(100)-oriented Ni2AlAs surface [Pmn21], 7.0 Å film / PET-OMat-S (machine-learned potential) / γ_surf: 1.39 J m⁻²